When V4InC2As (P-6m2) is calculated with PBEsol, the elastic constant C33 is 319.3 GPa, the elastic constant C44 is 141.1 GPa, the Poisson's ratio (Hill average) is 0.239, the longitudinal speed of sound in a polycrystal is 7.018 km/s, the transverse speed of sound in a polycrystal is 4.109 km/s and the elastic Debye temperature is 588.5 K. When Au₃CuLi₁₆ (I4/m, No. 87) is calculated with r2SCAN, the volume is 16.0 Å³/atom. We ran PBEsol on Cd substituting for Au in Zr2AuAl2 (C2/m) (1 in 6) and found that its density of states within about 0.4 eV of the Fermi level is 0.610 states/eV per atom. When an isolated sheet of S₂Se₂TaW (Cm, No. 8) (1 layer) is calculated with r2SCAN+D3(BJ), the density of states within about 0.2 eV of the Fermi level is 0.430 states/eV per atom. We ran rVV10 on a neutral missing gallium atom (v_Ga) (site 6 of 8) in Ga₈SSe₆Te (P3m1, No. 156) (48-atom cell, from the pure elements) and found that its formation energy is 1.24 eV. When As substituting for Te in Cd8S5SeTe2 (Pmm2) (1 in 4) is calculated with r2SCAN+D4 (remark: doubtful), the calculated widest gap near the Fermi level is 0.589 eV. When an isolated sheet of HNbS₂ (R3m, No. 160) (3 layers) is calculated with LDA (remark: doubtful), the electron affinity is 4.44 eV. When the (110) facet of Ir₈Ti (I4/mmm, No. 139) (23.0 Å film) is calculated with r2SCAN, the surface energy is 2.93 J/m2.